- KTl<sub>2</sub>PdCl<sub>5</sub> (Imm2): r2SCAN+rVV10 maximum on-site magnetic moment 1.00 Bohr magnetons, μ<sub>0M</sub> 0.00 T, lowest energy among non-FM spin configurations, referenced to FM -97.8 meV per magnetic atom
- Ba<sub>2</sub>BiCoO<sub>6</sub> (I4/mmm): HSE06 maximum on-site magnetic moment 2.96 Bohr magnetons, μ<sub>0M</sub> 0.00 T, lowest energy among non-FM spin configurations, referenced to FM -88 meV per magnetic atom
- TiCo<sub>2</sub>Ni (P4/mmm): r²SCAN maximum on-site magnetic moment 1.36 Bohr magnetons, μ<sub>0M</sub> 0.46 T, absolute value of the spin polarization at E<sub>F</sub> 88 %
- Ba2FeSbO6 (P-3m1): r²SCAN maximum on-site magnetic moment 3.93 Bohr magnetons, μ<sub>0M</sub> 0.00 T, lowest energy among non-FM spin configurations, referenced to FM -38 meV per magnetic atom